First-principles data

aqueous cleavage of the Si-H bond of SiH(CH3)2-H (a cluster model of hydrogen-rich SiC or SiCO) by HF, 3 further explicit waters, etchant at 1 mol/L, direct path with no adduct | DLPNO-CCSD(T)/CBS//B3LYP-D4 plus ωB97M-V/SMD solvation (remark: this method missed its lab check) | relative Gibbs energy of the pre-reactive complex (25 °C, separated reactants as zero): 33.2 kJ mol⁻¹ | transition-state Gibbs energy with respect to the separated reactants at 25 °C (Si-F bond forming, Si-H bond breaking, 4 hydrogen transfers): 120.7 kJ mol⁻¹ | G(product complex) − G(separated reactants) at 25 °C: -67.2 kJ mol⁻¹
Ge-Ge bond cleavage by F⁻ in the germanium cluster model Ge(GeH3)(OH)2-GeH3 in water, no further explicit waters, etchant at 1 mol/L, associative path | ωB97M-V/SMD//B3LYP-D4 (remark: this method missed its lab check; with so few waters the separated reactants lie too high, so the etchant seems too reactive) | relative Gibbs energy of the pre-reactive complex (25 °C, separated reactants as zero): -21.9 kJ mol⁻¹ | activation free energy from the separated reactants to the first transition state (Ge–F bond formation) at 25 °C: -9.6 kJ mol⁻¹ | relative free energy ΔG of the adduct IM1 at 25 °C (separated reactants taken as zero): -25.4 kJ mol⁻¹ | relative Gibbs energy of TS2 (Ge-Ge cleavage, 25 °C, separated reactants = 0): 20.8 kJ mol⁻¹ | G(INT2) − G(separated reactants) at 25 °C (bond broken, new group on the center): 15.3 kJ mol⁻¹ | relative Gibbs energy of the third transition state (hydrogen transfer, 25 °C, separated reactants = 0): 46.4 kJ mol⁻¹
H2O2 oxidation of the Si-Si bond in SiH3-SiH3, a cluster model of silicon, in water, 4 further explicit waters, etchant at 1 mol/L, multistep oxidation | LC-ωPBE-D3(BJ)/SMD//B3LYP-D4 (remark: this method missed its lab check) | relative Gibbs energy of the pre-reactive complex (25 °C, separated reactants as zero): 29.2 kJ mol⁻¹ | free energy of the intermediate before bond cleavage with respect to the isolated reactants at 25 °C: 97.3 kJ mol⁻¹ | G_rel of TS2 (Si–O formation + Si–Si scission + O–O scission + H transfer, 25 °C, zero at isolated reactants): 145.2 kJ mol⁻¹ | G(product complex) − G(separated reactants) at 25 °C: -470.5 kJ mol⁻¹
the aqueous cleavage of the Si-O bond of Si(OSiH3)F2-OSiH3 (a cluster model of SiO2) by water, 2 further explicit waters, in pure water, associative path | LC-ωPBE-D3(BJ)/SMD//B3LYP-D4 (remark: this method missed its lab check) | relative Gibbs energy of the pre-reactive complex (25 °C, separated reactants as zero): 31.9 kJ mol⁻¹ | activation free energy from the separated reactants to the first transition state (Si–O bond formation) at 25 °C: 46.2 kJ mol⁻¹ | relative free energy ΔG of the adduct IM1 at 25 °C (separated reactants taken as zero): 25.5 kJ mol⁻¹ | Gibbs free energy change from the isolated reactants to the second transition state (hydrogen transfer) at 25 °C: 59.2 kJ mol⁻¹ | free energy of intermediate 2 (an adduct) with respect to the isolated reactants at 25 °C: 39.0 kJ mol⁻¹ | ΔG(separated reactants → adduct IM3) at 25 °C: 46.7 kJ mol⁻¹
aqueous cleavage of the Hf-N bond of Hf(NH2)3-NHHf(NH2)3 (a cluster model of a nitrogen-rich nitride of Hf) by OH⁻, 3 further explicit waters, etchant at 1 mol/L, hydrolysis | r²SCAN-D4/SMD//B3LYP-D4 (remark: this method missed its lab check; includes the metal's uptake of water; the metal may hold too few waters; forms with a further bridge, which can be much lower, were left out) | relative Gibbs energy of the pre-reactive complex (25 °C, separated reactants as zero): -333.4 kJ mol⁻¹ | free energy barrier to Hf–N bond breaking measured from the isolated reactants at 25 °C: -287.4 kJ mol⁻¹
oxidation of a model Si(100) site by ClO⁻ in water (Si-Si bond of Si(OH)F-Si, edge of a Si10 cage with H caps), 3 further explicit waters, etchant at 1 mol/L, multistep oxidation | ωB97M-V/SMD//B3LYP-D4 (remark: this method missed its lab check) | relative Gibbs energy of the pre-reactive complex (25 °C, separated reactants as zero): 8.7 kJ mol⁻¹ | Gibbs energy of the addition intermediate at 25 °C measured from the isolated reactants: -1.2 kJ mol⁻¹ | Gibbs energy of the second transition state relative to the separated reactants (Si-O forms, Si-Si breaks and O-Cl breaks, 25 °C): 15.5 kJ/mol | G(product complex) − G(separated reactants) at 25 °C: -479.7 kJ mol⁻¹
the aqueous cleavage of the Ge-O bond of Ge(SiH3)3-OH (a cluster model of SiGe) by H2O2 (keeping its O-O bond), 3 further explicit waters, etchant at 1 mol/L, direct path with no adduct | ωB97M-V/C-PCM//B3LYP-D4 (remark: this method missed its lab check) | relative Gibbs energy of the pre-reactive complex (25 °C, separated reactants as zero): 18.3 kJ mol⁻¹ | free-energy barrier from the separated reactants for forming one Ge–O bond and cleaving another Ge–O bond with 4 hydrogen transfers at 25 °C: 107.3 kJ mol⁻¹ | G(product complex) − G(separated reactants) at 25 °C: 16.9 kJ mol⁻¹
Hf–O bond cleavage in Hf(OH)2F-OHf(OH)3 (a cluster model of HfO2) by H2O2 in aqueous solution with the reagent's O–O bond left intact, 3 further explicit waters, etchant at 1 mol/L, a path on which the metal first binds the new group | ωB97M-V/SMD//B3LYP-D4 (remark: this method missed its lab check; includes the metal's uptake of water; the metal may hold too few waters; forms with a further bridge, which can be much lower, were left out) | relative Gibbs energy of the pre-reactive complex (25 °C, separated reactants as zero): -94.8 kJ mol⁻¹ | activation free energy from the separated reactants to the first transition state (Hf–O bond formation) at 25 °C: -80.5 kJ mol⁻¹ | ΔG of the first intermediate (bond unbroken, new non-aqua ligand on the metal) vs. separated reactants at 25 °C: -116.7 kJ mol⁻¹ | Gibbs free energy change from the isolated reactants to the second transition state (hydrogen transfer) at 25 °C: -115.5 kJ mol⁻¹ | G(INT2) − G(separated reactants) at 25 °C (bond intact, new non-aqua ligand on the metal): -135.1 kJ mol⁻¹ | relative Gibbs energy of the third transition state (hydrogen transfer, 25 °C, separated reactants = 0): -114.5 kJ mol⁻¹
Hf–N bond scission by HF(aq) in the Hf(OH)3-NH2 cluster model of an oxidized Hf nitride surface, 3 further explicit waters, etchant at 1 mol/L, a path on which the metal first binds the new group | ωB97M-V/C-PCM//B3LYP-D4 (remark: this method missed its lab check; includes the metal's uptake of water; the metal may hold too few waters) | relative Gibbs energy of the pre-reactive complex (25 °C, separated reactants as zero): -140.8 kJ mol⁻¹ | activation free energy from the separated reactants to the first transition state (Hf–F bond formation) at 25 °C: -98.6 kJ mol⁻¹ | intermediate free energy referenced to the free reactants (bond not yet broken, entering group other than water bonded to the metal, 25 °C): -189.8 kJ mol⁻¹ | Gibbs free energy of TS2 (Hf–N bond cleavage) relative to the separated reactants at 25 °C: -133.4 kJ mol⁻¹ | G(product complex) − G(separated reactants) at 25 °C: -178.2 kJ mol⁻¹
HF/H3O⁺ attack on the Si-O bond of Si(C(CH3)3)(OH)2-OSiH3 in water (cluster model of a low-k dielectric or a silane monolayer), 3 further explicit waters, etchant at 1 mol/L, its parts already together, associative path | LC-ωPBE-D3(BJ)/SMD//B3LYP-D4 (remark: this method missed its lab check) | relative Gibbs energy of the pre-reactive complex (25 °C, separated reactants as zero): 24.6 kJ mol⁻¹ | free energy of activation from the separated reactants to the first transition state at 25 °C (Si–F bond formation with 3 hydrogen transfers): 80.3 kJ mol⁻¹ | relative free energy ΔG of the adduct IM1 at 25 °C (separated reactants taken as zero): 43.8 kJ mol⁻¹ | Gibbs free energy change from the isolated reactants to the second transition state (hydrogen transfer) at 25 °C: 72.3 kJ mol⁻¹ | free energy of intermediate 2 (an adduct) with respect to the isolated reactants at 25 °C: 65.0 kJ mol⁻¹ | ΔG(separated reactants → adduct IM3) at 25 °C: 58.1 kJ mol⁻¹
aqueous-phase rupture of the Sn–O linkage by HCl in a tin-oxo photoresist modeled as the cluster Sn(OH)3-OSn(OH)2CH3, 3 further explicit waters, etchant at 1 mol/L, its parts already together, a path on which the metal first binds the new group | ωB97M-V/SMD//B3LYP-D4 (remark: this method missed its lab check; includes the metal's uptake of water; the metal may hold too few waters; forms with a further bridge, which can be much lower, were left out) | relative Gibbs energy of the pre-reactive complex (25 °C, separated reactants as zero): -75.6 kJ mol⁻¹ | activation free energy from the separated reactants to the first transition state (Sn–Cl bond formation) at 25 °C: -44.0 kJ mol⁻¹
Ge–Ge bond scission by NH2O⁻ in water for the germanium model cluster Ge(GeH3)3–GeH3, 3 further explicit waters, etchant at 1 mol/L, direct path with no adduct | PBE0-D3(BJ)/SMD//B3LYP-D4 (remark: this method missed its lab check) | relative Gibbs energy of the pre-reactive complex (25 °C, separated reactants as zero): 25.9 kJ mol⁻¹ | Gibbs free energy of the intermediate (bond cleaved, new group on the central atom) relative to the separated reactants at 25 °C: 95.2 kJ mol⁻¹ | Gibbs free energy change from the isolated reactants to the second transition state (hydrogen transfer) at 25 °C: 134.3 kJ mol⁻¹ | G(product complex) − G(separated reactants) at 25 °C: 75.4 kJ mol⁻¹
aqueous reaction of water with the AlN model cluster Al(OH)2(H2O)-NH2 that breaks the Al–N bond, 3 further explicit waters, in pure water, hydrolysis | PBE0-D3(BJ)/SMD//B3LYP-D4 (remark: this method missed its lab check; includes the metal's uptake of water; the metal may hold too few waters) | relative Gibbs energy of the pre-reactive complex (25 °C, separated reactants as zero): 7.5 kJ mol⁻¹ | free energy barrier to Al–N bond breaking measured from the isolated reactants at 25 °C: 31.9 kJ mol⁻¹ | G(product complex) − G(separated reactants) at 25 °C: -14.2 kJ mol⁻¹
aqueous-phase scission of the indium–nitrogen bond in InF2(H2O)-NHIn(OH)2(H2O) (a molecular model for InN) by the OH⁻ ion, 3 further explicit waters, etchant at 1 mol/L, hydrolysis | LC-ωPBE-D3(BJ)/SMD//B3LYP-D4 (remark: this method missed its lab check; includes the metal's uptake of water; the metal may hold too few waters; forms with a further bridge, which can be much lower, were left out) | relative Gibbs energy of the pre-reactive complex (25 °C, separated reactants as zero): -61.8 kJ mol⁻¹ | free energy barrier to In–N bond breaking measured from the isolated reactants at 25 °C: 4.3 kJ mol⁻¹ | G(product complex) − G(separated reactants) at 25 °C: -72.9 kJ mol⁻¹
the aqueous cleavage of the W-O bond of WO2(OH)-OWO2OH (a cluster model of WO3) by F⁻, no further explicit waters, etchant at 1 mol/L, a path on which the metal first binds the new group | ωB97M-V/C-PCM//B3LYP-D4 (remark: this method missed its lab check; includes the metal's uptake of water; the metal may hold too few waters; with so few waters the separated reactants lie too high, so the etchant seems too reactive; forms with a further bridge, which can be much lower, were left out) | relative Gibbs energy of the pre-reactive complex (25 °C, separated reactants as zero): -98.6 kJ mol⁻¹ | relative Gibbs energy of TS1 (W-F bond forming and H transfer, 25 °C, separated reactants taken as zero): -106.4 kJ mol⁻¹ | intermediate free energy referenced to the free reactants (bond not yet broken, entering group other than water bonded to the metal, 25 °C): -137.0 kJ mol⁻¹ | Gibbs free energy ΔG at 25 °C of the second transition state, in which the W–O bond breaks and H is transferred, referenced to infinitely separated reactants: -109.4 kJ mol⁻¹ | G(product complex) − G(separated reactants) at 25 °C: -105.7 kJ mol⁻¹
Si-O bond-breaking step in wet etching of borosilicate glass (cluster model Si(OH)3-OB(OH)3⁻) by aqueous H2F3⁻, 3 further explicit waters, etchant at 1 mol/L, associative path | LC-ωPBE-D3(BJ)/SMD//B3LYP-D4 (remark: this method missed its lab check; continuum solvation is poor at so high a charge) | relative Gibbs energy of the pre-reactive complex (25 °C, separated reactants as zero): 1.9 kJ mol⁻¹ | activation free energy from the separated reactants to the first transition state (Si–F bond formation) at 25 °C: 51.4 kJ mol⁻¹ | relative free energy ΔG of the adduct IM1 at 25 °C (separated reactants taken as zero): 44.0 kJ mol⁻¹ | Gibbs free energy change from the isolated reactants to the second transition state (hydrogen transfer) at 25 °C: 40.4 kJ mol⁻¹ | free energy of intermediate 2 (an adduct) with respect to the isolated reactants at 25 °C: 25.7 kJ mol⁻¹ | TS3 free energy vs. free reactants (Si-O bond rupture, 25 °C): 31.2 kJ mol⁻¹
Ge–O bond cleavage in Ge(OH)3-OGe(OH)3 (a cluster model of GeO2) by HF in aqueous solution, 6 further explicit waters, etchant at 1 mol/L, associative path | ωB97M-V/SMD//B3LYP-D4 (remark: this method missed its lab check) | relative Gibbs energy of the pre-reactive complex (25 °C, separated reactants as zero): 12.6 kJ mol⁻¹ | activation free energy from the separated reactants to the first transition state (Ge–F bond formation) at 25 °C: 19.9 kJ mol⁻¹ | relative free energy ΔG of the adduct IM1 at 25 °C (separated reactants taken as zero): 6.7 kJ mol⁻¹ | Gibbs free energy change from the isolated reactants to the second transition state (hydrogen transfer) at 25 °C: 10.1 kJ mol⁻¹ | free energy of intermediate 2 (an adduct) with respect to the isolated reactants at 25 °C: 7.3 kJ mol⁻¹ | TS3 free energy vs. free reactants (Ge-O bond rupture, 25 °C): 14.8 kJ mol⁻¹
attack of HF(aq) that breaks the Si–N bond of SiF3-N(SiH3)2 (a cluster representing silicon nitride), 2 further explicit waters, etchant at 1 mol/L, associative path | ωB97M-V/C-PCM//B3LYP-D4 (remark: this method missed its lab check) | relative Gibbs energy of the pre-reactive complex (25 °C, separated reactants as zero): 34.6 kJ mol⁻¹ | relative Gibbs energy of TS1 (Si-F bond forming and H transfer, 25 °C, separated reactants taken as zero): 42.7 kJ mol⁻¹ | relative free energy ΔG of the adduct IM1 at 25 °C (separated reactants taken as zero): 32.2 kJ mol⁻¹ | Gibbs free energy change from the isolated reactants to the second transition state (involving 2 H transfers) at 25 °C: 40.5 kJ mol⁻¹ | free energy of intermediate 2 (an adduct) with respect to the isolated reactants at 25 °C: 7.7 kJ mol⁻¹ | Gibbs energy of the third activated complex (Si-O bond forming) minus the summed Gibbs energies of the individual reactants at 25 °C: 16.0 kJ mol⁻¹
aqueous cleavage of the Si-Ge bond of Si(OH)-Ge at a corner of a ten-atom cage cut from silicon and capped with H, as on a (111) face, with Si elsewhere (a cluster model of SiGe) by water, 3 further explicit waters, in pure water, direct path with no adduct | PBE0-D3(BJ)/SMD//B3LYP-D4 (remark: this method missed its lab check) | relative Gibbs energy of the pre-reactive complex (25 °C, separated reactants as zero): 7.7 kJ mol⁻¹ | Gibbs free energy of the intermediate (bond cleaved, new group on the central atom) relative to the separated reactants at 25 °C: 73.7 kJ mol⁻¹ | Gibbs free energy change from the isolated reactants to the second transition state (hydrogen transfer) at 25 °C: 77.0 kJ mol⁻¹ | G(product complex) − G(separated reactants) at 25 °C: -24.8 kJ mol⁻¹
rupture of the W–N bond of WO2(OH)-NHWO2OH (a molecular model of the oxidised surface of tungsten nitride) by the HF2⁻ anion in water, 3 further explicit waters, etchant at 1 mol/L, a path on which the metal first binds the new group | r²SCAN-D4/SMD//B3LYP-D4 (remark: this method missed its lab check; includes the metal's uptake of water; the metal may hold too few waters; forms with a further bridge, which can be much lower, were left out) | relative Gibbs energy of the pre-reactive complex (25 °C, separated reactants as zero): -62.2 kJ mol⁻¹ | relative Gibbs energy of TS1 (W-F bond forming and H transfer, 25 °C, separated reactants taken as zero): -43.6 kJ mol⁻¹ | intermediate free energy referenced to the free reactants (bond not yet broken, entering group other than water bonded to the metal, 25 °C): -95.1 kJ mol⁻¹ | Gibbs free energy of TS2 (W–N bond cleavage) relative to the separated reactants at 25 °C: -70.6 kJ mol⁻¹ | G(product complex) − G(separated reactants) at 25 °C: -175.3 kJ mol⁻¹
Zr–O bond cleavage in Zr(OH)3-OZr(OH)3 (a cluster model of ZrO2) by HF in aqueous solution, no further explicit waters, etchant at 1 mol/L, a path on which the metal first binds the new group | PBE0-D3(BJ)/SMD//B3LYP-D4 (remark: this method missed its lab check; includes the metal's uptake of water; the metal may hold too few waters; forms with a further bridge, which can be much lower, were left out) | relative Gibbs energy of the pre-reactive complex (25 °C, separated reactants as zero): -20.5 kJ mol⁻¹ | relative Gibbs energy of TS1 (Zr-F bond forming and H transfer, 25 °C, separated reactants taken as zero): -13.7 kJ mol⁻¹ | ΔG of the first intermediate (bond unbroken, new non-aqua ligand on the metal) vs. separated reactants at 25 °C: -70.8 kJ mol⁻¹ | Gibbs free energy change from the isolated reactants to the second transition state (hydrogen transfer) at 25 °C: -13.0 kJ mol⁻¹ | G(INT2) − G(separated reactants) at 25 °C (bond intact, new non-aqua ligand on the metal): -49.9 kJ mol⁻¹ | TS3 free energy vs. free reactants (Zr-O bond rupture, 25 °C): -20.4 kJ mol⁻¹
Sn–O bond cleavage in Sn(OH)F2-OSn(OH)3 (a cluster model of SnO2) by H2O2 in aqueous solution with the reagent's O–O bond left intact, 3 further explicit waters, etchant at 1 mol/L, a path on which the metal first binds the new group | LC-ωPBE-D3(BJ)/SMD//B3LYP-D4 (remark: this method missed its lab check; includes the metal's uptake of water; the metal may hold too few waters; forms with a further bridge, which can be much lower, were left out) | relative Gibbs energy of the pre-reactive complex (25 °C, separated reactants as zero): -118.1 kJ mol⁻¹ | activation free energy from the separated reactants to the first transition state (Sn–O bond formation) at 25 °C: -88.2 kJ mol⁻¹ | intermediate free energy referenced to the free reactants (bond not yet broken, entering group other than water bonded to the metal, 25 °C): -129.1 kJ mol⁻¹ | G(product complex) − G(separated reactants) at 25 °C: -95.5 kJ mol⁻¹
Ti–O bond cleavage in Ti(OH)3-OTi(OH)3 (a cluster model of TiO2) by HF in aqueous solution, no further explicit waters, etchant at 1 mol/L, a path on which the metal first binds the new group | PBE0-D3(BJ)/SMD//B3LYP-D4 (remark: this method missed its lab check; includes the metal's uptake of water; the metal may hold too few waters; forms with a further bridge, which can be much lower, were left out) | relative Gibbs energy of the pre-reactive complex (25 °C, separated reactants as zero): -12.7 kJ mol⁻¹ | relative Gibbs energy of TS1 (Ti-F bond forming and H transfer, 25 °C, separated reactants taken as zero): -1.1 kJ mol⁻¹ | ΔG of the first intermediate (bond unbroken, new non-aqua ligand on the metal) vs. separated reactants at 25 °C: -42.2 kJ mol⁻¹ | Gibbs free energy change from the isolated reactants to the second transition state (involving 2 H transfers) at 25 °C: 18.6 kJ mol⁻¹ | G(INT2) − G(separated reactants) at 25 °C (bond intact, new non-aqua ligand on the metal): -7.4 kJ mol⁻¹ | TS3 free energy vs. free reactants (Ti-O bond rupture, 25 °C): -1.3 kJ mol⁻¹
the aqueous oxidation of the Ge-Si bond of GeH(OH)2-SiH3 (a cluster model of SiGe) by ClO⁻, 3 further explicit waters, etchant at 1 mol/L, multistep oxidation | ωB97M-V/C-PCM//B3LYP-D4 (remark: this method missed its lab check) | relative Gibbs energy of the pre-reactive complex (25 °C, separated reactants as zero): 16.4 kJ mol⁻¹ | activation free energy from the separated reactants to the first transition state (Si–O bond formation) at 25 °C: 26.4 kJ mol⁻¹ | free energy of the intermediate before bond cleavage with respect to the isolated reactants at 25 °C: 8.8 kJ mol⁻¹ | Gibbs energy of the second transition state relative to the separated reactants (Ge-O forms, Ge-Si breaks and O-Cl breaks, 25 °C): 41.4 kJ/mol | G(product complex) − G(separated reactants) at 25 °C: -435.0 kJ mol⁻¹